First-principles data

| Compound | System | Method | Remark | Result |
|---|---|---|---|---|
| HF-exposed a-HfO2 (initially 6.7 OH/nm²), HF uptake 1.7 nm⁻² | reaction HF(g) → HF(surface, split or whole), lateral cell area of 1.20 nm² | rev-vdW-DF2//r²SCAN+rVV10 | not checked against measurements; a rebuilt layer, which a real surface needn't reach; one patch of a glass that a learned potential made | mean ΔE_rxn from zero up to this coverage -1.53 eV; coverage-averaged reaction energy, 0.8 nm⁻² → this coverage -1.53 eV |
| Si(110) bearing one H per top Si atom, following adsorption of 3.2 H per nm² | reaction H(g) → H(surface), lateral cell area of 1.25 nm² | r²SCAN+rVV10 | this method missed its lab check on metals; a rebuilt layer, which a real surface needn't reach | mean ΔE_rxn from zero up to this coverage -2.25 eV |